Simulation summary

ordered In₀.₇₅Ga₀.₂₅Te₀.₂₅Se₀.₇₅ (No. 156), -2% strain applied along the [0001] axis | PBE+D3(BJ) | E_strained − E_unstrained 1.479 meV/atom | tension-positive uniaxial stress -0.789 GPa
HfSSe (P2/m), +1% uniaxial strain along [001], other dimensions held | PET-OMat-S+D3(BJ) (machine-learned potential) (remark: without LO-TO splitting) | maximum zone-center phonon frequency (no LO-TO splitting) 314 cm^-1
SnPtS₃Se, two-dimensional structure, +1.5% uniaxial strain along the shortest lattice vector | MACE-MPA-0+D3(BJ) (machine-learned potential) | E_strained − E_unstrained 1.839 meV/atom | uniaxial membrane stress (negative in compression) 1.031 N/m
MgRuP₂ (No. 160) | DFT (LDA) | cell volume per atom 20.0 Å³ per atom
gallium(III) nitride, two-dimensional structure | DFT-PBEsol | harmonic average of the effective mass of holes over crystal directions 1.192 mₑ
Al₃B₅N₈ (No. 8) | HSE06@PBE | computed band gap 4.68 eV
Na2Mn2PAs (P4mm) | MACE-MPA-0 (machine-learned potential) (remark: doubtful: it relaxed to a cell whose proportions differ from the given one's by over 8%) | bulk elastic modulus 33 GPa
titanium(IV) sulfide (No. 29) | DFT-r2SCAN | harmonic average of the effective mass of holes over crystal directions 0.417 mₑ